[r2SCAN on HSE06 geometries] AlN, Pt incorporated on the Al sublattice (PtAl), charge -2, spin 1/2, about C1 symmetry, nucleus: N with 4 Al at 1.88 to 1.91 Å, 3.21 Å from the atom with the most spin (remark: the sign means little, as η is near 1): ¹⁴N nuclear quadrupole coupling constant = 0.15 MHz